First-principles data

| crystal | space group | theory | result |
|---|---|---|---|
| NaCuMn3Se4 | Cm | r²SCAN | ρ_calc 4.36 g/cm^3; energy relative to competing phases 18 meV atom⁻¹; cohesive energy of the solid 3.63 eV atom⁻¹ |
| Tl6Au5Te6 | P-1 | r2SCAN+rVV10 | ρ_calc 9.55 g/cm^3; cohesive energy of the solid 3.03 eV atom⁻¹; density of states at the Fermi level 0.255 per eV per atom |
| BiMgO2Br | P4mm | r2SCAN+rVV10 | ρ_calc 6.06 g/cm^3; energy relative to competing phases 78 meV atom⁻¹; cohesive energy of the solid 4.20 eV atom⁻¹ |
| trigonal LuHf2N2 | No. 164 | r²SCAN | ρ_calc 12.79 g/cm^3; energy relative to competing phases 126 meV atom⁻¹; cohesive energy of the solid 6.85 eV atom⁻¹; density of states at the Fermi level 0.54 per eV per atom |
| orthorhombic Mn3SbTe2 | No. 63 | r²SCAN | ρ_calc 6.38 g/cm^3; cohesive energy of the solid 3.17 eV atom⁻¹; density of states at the Fermi level 0.27 per eV per atom |
| cubic Ba2NiRhO6 | No. 225 | r2SCAN+U | ρ_calc 6.84 g/cm^3; energy relative to competing phases 17 meV atom⁻¹ |
| rhombohedral Tl3TaS4 | No. 155 | r²SCAN | ρ_calc 5.63 g/cm^3; energy relative to competing phases 25 meV atom⁻¹; cohesive energy of the solid 4.05 eV atom⁻¹ |
| tetragonal Fe2TaTe4 | No. 121 | r²SCAN | ρ_calc 6.04 g/cm^3; cohesive energy of the solid 3.96 eV atom⁻¹; density of states at the Fermi level 0.593 per eV per atom |